Task: estimate the r2SCAN+rVV10 result for a neutral N atom on C's site in H-covered diamond(111) (calculated in a cell of 0.88 square nanometers) (remark: a carrier lies partly on the slab's underside; includes a rearrangement of the surface).
Answer: mean length of the N atom's bonds to the host (in the second atomic layer) 1.47 Å and mean length of the N atom's bonds to the host (in the third atomic layer) 1.48 Å